Simulation summary

Formula  System  Method  Remark  Result
gaseous AlH2  -  PBE0-D3(BJ)  -  molecular dipole moment 0.42 D; HOMO level -5.61 eV; computed HOMO-LUMO energy gap 3.40 eV; zero-point energy (ZPE) 26.5 kJ mol⁻¹; standard molar entropy at 298 K 214 J/(mol K); harmonic wavenumber of the most intense infrared absorption 1857 1/cm
isolated neutral Cd–In diatomic system  μ < 0 if In is δ−, lowest-energy electronic solution found  scalar-relativistic r2SCAN  -  μ at 2.4 Å separation -0.44 D; μ at 2.6 Å separation -0.44 D; μ at 2.8 Å separation -0.44 D
gaseous RhCl2(NH2)  name: amidodichlororhodium  ωB97M-V without VV10//ωB97X-D3(BJ)  a ground state's spin is unsure  dipole moment μ 4.53 D
an isolated pair of neutral Ti and In atoms  lowest electronic state found, positive if the In end is positive  scalar-relativistic r2SCAN  -  μ at 1.2 Å separation -1.47 D; μ at 1.3 Å separation -1.86 D; μ at 1.4 Å separation -2.03 D; μ at 1.5 Å separation -2.00 D; μ at 1.6 Å separation -2.48 D; μ at 1.8 Å separation -1.54 D
isolated neutral Na–Rh diatomic system  μ < 0 if Rh is δ−, lowest-energy electronic solution found  scalar-relativistic r2SCAN  -  μ at 0.2 Å separation -0.84 D; μ at 0.25 Å separation -1.44 D; μ at 0.3 Å separation -4.02 D; μ at 0.35 Å separation -3.71 D; μ at 0.4 Å separation -3.83 D; μ at 0.45 Å separation 0.48 D
isolated neutral Si–Ti diatomic system  μ < 0 if Ti is δ−, lowest-energy electronic solution found  scalar-relativistic r2SCAN  -  μ at 0.15 Å separation -2.31 D; μ at 0.2 Å separation -2.43 D; μ at 0.25 Å separation 1.50 D; μ at 0.3 Å separation -0.52 D; μ at 0.35 Å separation 5.30 D; μ at 0.4 Å separation 5.35 D
gaseous Nb(CH3O)4Cl  -  ωB97X-D3(BJ)  -  μ 2.16 D
isolated neutral N–Mn diatomic system  μ < 0 if Mn is δ−, lowest-energy electronic solution found  scalar-relativistic r2SCAN  -  μ at 0.125 Å separation -0.67 D; μ at 0.15 Å separation -0.55 D; μ at 0.2 Å separation -2.81 D; μ at 0.25 Å separation -2.23 D; μ at 0.3 Å separation -2.00 D; μ at 0.35 Å separation -2.09 D
isolated neutral B–Ne diatomic system  μ < 0 if Ne is δ−, lowest-energy electronic solution found  scalar-relativistic r2SCAN  -  μ at 0.05 Å separation 0.35 D; μ at 0.07 Å separation -0.75 D; μ at 0.1 Å separation -1.35 D; μ at 0.125 Å separation -1.79 D; μ at 0.15 Å separation -0.51 D; μ at 0.2 Å separation -0.91 D
gaseous Mo(HCOO)Cl3  -  ωB97X-D3(BJ)  -  μ 3.18 D
gaseous Ti(C5Me5)(C3H3N2)Cl2 (C3H3N2 has SMILES c1cn[n-]c1)  from the crystal with space group P21/c, 4 formula units per primitive cell  rev-vdW-DF2  -  μ 5.43 D; mean distance between bonded titanium and chlorine atoms 2.271 Å; mean distance between bonded titanium and nitrogen atoms 2.054 Å; mean distance between bonded titanium and carbon atoms 2.376 Å
gaseous MoOCl  -  PBE0-D3(BJ)  -  molecular dipole moment 1.53 D; HOMO energy -6.41 eV; computed HOMO–LUMO energy gap 3.37 eV; zero-point energy (ZPE) 9.4 kJ mol⁻¹; standard molar entropy at 298 K 301 J/(mol K)
gaseous ZnMe(OSiH3)  -  PBE0-D3(BJ)  -  molecular dipole moment 2.42 D; HOMO level -8.08 eV; computed HOMO-LUMO energy gap 7.33 eV; zero-point energy (ZPE) 169.6 kJ mol⁻¹; standard molar entropy at 298 K 369 J/(mol K); harmonic wavenumber of the most intense infrared absorption 1058 1/cm
gaseous Al(OOSi(OSiH3)3)(CH3CH(CH3)O)(CH3)  -  ωB97X-D3(BJ)  -  μ 2.98 D
gaseous Hf(NH2)CpCl2  -  ωB97X-D3(BJ)  -  μ 4.13 D
gaseous LaCl3(NCMe)  NCMe: acetonitrile  PBE0-D3(BJ)  -  molecular dipole moment 10.41 D; HOMO level -8.18 eV; computed HOMO-LUMO energy gap 6.47 eV; zero-point energy (ZPE) 128.6 kJ mol⁻¹; standard molar entropy at 298 K 477 J/(mol K); harmonic wavenumber of the most intense infrared absorption 311 1/cm
isolated neutral Al–Si diatomic system  μ < 0 if Si is δ−, lowest-energy electronic solution found  scalar-relativistic r2SCAN  -  μ at 0.9 Å separation -0.79 D; μ at 1 Å separation -0.85 D; μ at 1.1 Å separation -0.92 D; μ at 1.2 Å separation -1.02 D; μ at 1.3 Å separation -0.67 D; μ at 1.4 Å separation -0.90 D
gaseous In(OMe)  name: methoxoindium  ωB97M-V without VV10//ωB97X-D3(BJ)  -  dipole moment μ 1.68 D
gaseous AlCl3(py)  name: trichloro(pyridine)aluminium  ωB97M-V without VV10//ωB97X-D3(BJ)  -  dipole moment μ 8.90 D
gaseous Ru(C14H15)(C5Me5) (C14H15 has SMILES Cc1c2c(c(C)[c-]3cccc13)CCC2)  from the crystal with space group P-1, 2 formula units per primitive cell  rev-vdW-DF2  -  μ 1.02 D; mean distance between bonded ruthenium and carbon atoms 2.190 Å
gaseous As(nPr)Cl2  -  PBE0-D3(BJ)  -  molecular dipole moment 2.69 D; HOMO level -7.60 eV; computed HOMO-LUMO energy gap 6.19 eV; zero-point energy (ZPE) 254.4 kJ mol⁻¹; standard molar entropy at 298 K 393 J/(mol K); harmonic wavenumber of the most intense infrared absorption 383 1/cm
gaseous RuCpMe(CO)  name: carbonyl(cyclopentadienyl)(methyl)ruthenium  ωB97M-V without VV10//ωB97X-D3(BJ)  -  dipole moment μ 2.58 D
gaseous ZnMe(iBu)  -  PBE0-D3(BJ)  -  molecular dipole moment 0.41 D; HOMO level -6.80 eV; computed HOMO-LUMO energy gap 6.51 eV; zero-point energy (ZPE) 409.5 kJ mol⁻¹; standard molar entropy at 298 K 401 J/(mol K); harmonic wavenumber of the most intense infrared absorption 3092 1/cm
gaseous MoClI  name: chloroiodomolybdenum  ωB97M-V without VV10//ωB97X-D3(BJ)  -  dipole moment μ 2.76 D